Computed values

1. Si-O bond breaking by HCl(aq) in SiO<sub>2</sub> modeled as a Si(OH)<sub>3</sub>-OSiH<sub>3</sub> cluster, 3 more waters included explicitly, 1 mol dm⁻³ etchant with its components already associated, proceeds associatively: ωB97M-V/SMD//B3LYP-D4 (remark: this method missed its lab check; a structure keeps a stray imaginary mode) ΔE<sub>el</sub>(separated reactants → intermediate adduct) 19.9 kJ mol⁻¹
2. bond-cleaving attack of H<sub>3</sub>PO<sub>4</sub> on the Si–O bond of the Si cluster model SiH<sub>2</sub>(SiH<sub>3</sub>)-OH in water, 1 M etchant, 3 more waters treated explicitly, associative channel: ωB97M-V/SMD//B3LYP-D4 (remark: this method missed its lab check; a structure keeps a stray imaginary mode) ΔE<sub>el</sub>(separated reactants → intermediate adduct) -27.3 kJ mol⁻¹